clean Co(0001), ordered monolayer of the phosphonic acid C12H27O3P (R-PO(OH)2 → RPO3* + H2, R = dodecyl), 4.76 molecules/nm², 1 per cell; optB88-vdW on rev-vdW-DF2 geometries (remark: not checked against measurements; noisy by about 0.05 eV); work function of the uncoated surface: 5.24 eV
Ta4F20 in solid form, molecular crystal, space group C2/m, Z = 1 in the primitive cell; rev-vdW-DF2; density: 5.277 g/cm³; lattice constant along the unique axis: 14.474 Å; lowest optical phonon wavenumber at Γ: 37 cm-1
amorphous InGaZnO_x (In/Ga/Zn molar ratio 5/1/3), O atom (bonded to 4 In; 2.71 Å from the defect) at an O vacancy (charge 0; the missing O was bonded to 4 In; nearest metals In at 1.8 Å, In at 2.2 Å, In at 2.3 Å, In at 2.5 Å and In at 3.7 Å); LAK on r2SCAN geometries (remark: such values missed their lab check; a learned potential made the glass); quadrupole coupling C_Q of ¹⁷O: 2.70 MHz
polar orthorhombic (Pca21) Hf0.5Zr0.5O2 with Ti on 6.25% of the cation sites, lattice-matched to the polar phase's (001) plane under -1% biaxial strain, own minimum-energy orientation, cation disorder from a single Hf15Zr15Ti2O64 SQS; r2SCAN+rVV10; effective coordination number of O: 3.4; mean bond length of O: 2.119 Å
unsupported (001) nanosheet comprising 12 cationic layers of orthorhombic Pca21-ZrO2, polar along c, each face carrying 2 H2O per 27 Å² cell, with 1 H⁺ fewer on the positive face and 1 more on the negative face; r2SCAN+rVV10 (remark: not checked against measurements); mean cation Bader charge in cation layer 7 (counted from the polarization's positive face): 2.68 e; mean cation Bader charge in cation layer 8 (counted from the polarization's positive face): 2.68 e; mean cation Bader charge in cation layer 9 (counted from the polarization's positive face): 2.68 e; mean cation Bader charge in cation layer 10 (counted from the polarization's positive face): 2.68 e; mean cation Bader charge in cation layer 11 (counted from the polarization's positive face): 2.68 e; mean cation Bader charge in cation layer 12 (counted from the polarization's positive face): 2.69 e
N2 adsorbed on fluorinated β-Ga2O3(010), with 2.9 terminal F and 8.7 bridging F per nm², coverage 0.73 per nm², intact; ωB97M-V//r2SCAN+rVV10 (remark: not checked against measurements; the surface is metastable, as it has a lower form); adsorption energy (negative if bound): -0.37 eV
amorphous InGaZnO_x (In/Ga/Zn molar ratio 5/1/6), H atom (neighbours In at 1.78 Å (which has 4 O); nearest O at 2.45 and 2.47 Å) at an O vacancy holding one H (charge 0; as H on metal; the missing O was bonded to 2 In and 2 Zn; nearest metals In at 2.0 Å, Zn at 2.0 Å, In at 2.2 Å, Zn at 2.7 Å and Ga at 3.6 Å); DFT (r2SCAN) (remark: a learned potential made the glass; this form is never the stable one in HSE06); net s spin on the atom (in its PAW sphere): 0.018 electrons
dissociation of adsorbed cyclo[C(C(C)(CH))CCC(CH3)(O)CHCH] into cyclo[C(C(C)2)CCC(CH3)(O)CHCH]* and H* on Ru(10-11); r2SCAN+rVV10//rev-vdW-DF2 (remark: not checked against measurements); reaction energy (each species adsorbed separately): 0.14 eV
gas-phase reaction GeMe3(iBu) → GeHMe3 + Me2C=CH2; PBE0-D3(BJ) (remark: not checked against measurements); reaction enthalpy at 298 K: 102.5 kJ/mol; reaction entropy at 298 K and 1 bar: 161 J/(mol K)
the gas-phase dissociative electron attachment e⁻ + CFCl → CCl + F⁻; B2GP-PLYP-D3(BJ)//ωB97X-D3(BJ) (remark: not checked against measurements); thermochemical threshold energy at 0 K: 1.49 eV
wurtzite GaN with Ca on 4.17% of the cation sites and Ti on 4.17% of the cation sites, stress-free, one quasi-random Ga44Ca2Ti2N48 cell, single domain; DFT (LDA) (remark: not checked against measurements); elastic constant C11: 335 GPa; elastic constant C12: 139 GPa; elastic constant C13: 109 GPa; elastic constant C33: 357 GPa; elastic constant C44: 87 GPa
gaseous RuCl2(OH), name: dichloro(hydroxo)ruthenium; ωB97M-V without VV10//ωB97X-D3(BJ) (remark: not checked against measurements; a ground state's spin is unsure); mean static electronic polarizability: 11.2 Å³